First-principles data

## In2BSb3 (P-3m1)
DFT (PBE) results
calculated VBM–CBM gap: 0.0 eV